DFT results

compound & case & theory & remark & log10 of the rate constant of the reaction from the adsorbed state in s⁻¹ (250 °C) \\
\hline
clean (111) facet of Cu & reaction BuPO3H2 → C4H10O3P* + H* (by C-H scission; BuPO3H2 = butylphosphonic acid), lateral cell area 1.48 nm², under 10 Pa of gas & transition-state theory on optB88-vdW//r2SCAN+rVV10 & r2SCAN+rVV10 missed its lab check on sticking probabilities; with estimated vibrations & -1.9 \\
amorphous SiO2 with 4.1×10¹⁴ OH/cm² & reaction O-[C6H15Si]* + HfCp(NMe2)3 → O-Hf(C5H5)(NMe2)2* + [C6H15Si]NMe2 (HfCp(NMe2)3 = (cyclopentadienyl)tris(dimethylamido)hafnium) at a full inhibitor layer of butyl(dimethylamino)dimethylsilane (bound by SiMe2(nBu)(NMe2) + H* → SiC6H15* + C2H7N; 2.1 per nm²), less one molecule per cell,, lateral cell area 1.45 nm², under 10 Pa of gas & transition-state theory on rev-vdW-DF2//r2SCAN+rVV10 & not checked against measurements; from a constrained structure, not a true saddle; one patch of a glass that a learned potential made; the slab has a lower form; with estimated vibrations & -6.8 \\